Calculated properties

Rb5PuO6 (C2/m); DFT-r2SCAN; effective density of states at the valence band edge at 300 K: 4.5e+20 cm⁻³; separation of the two highest valence bands in the VBM spin channel: 0.00 eV; depth of the opposite-spin valence-band top below the VBM: 0.04 eV
C16H28N2O4 (P-1); r2SCAN+rVV10 shifted to the HSE06 gap; index of refraction at 51° to the a-axis for a wavelength of 589 nm: 1.57; real part of the refractive index at 589 nm with the electric field 37° off the b axis: 1.70; refractive index n for 589 nm light polarised at 29° to the c axis: 1.74
NiCO4 (P21); r2SCAN+U; electron band mass: 8.60 m0
Sn3Te2Cl2 (C2/m); r2SCAN+rVV10; E_f: -0.63 eV per atom